Computed values

When Na3PoS2 in Ibam is calculated with r2SCAN+rVV10, the states at the Fermi level per eV per atom of its element (Po 6p) is 1.11 and the states at the Fermi level per eV per atom of its element (S 3p) is 0.55.

We ran r²SCAN on Y3MgRu in Fmmm and found that its states at the Fermi level per eV per atom of its element (Y 4d) is 1.11 and its states at the Fermi level per eV per atom of its element (Ru 4d) is 0.44.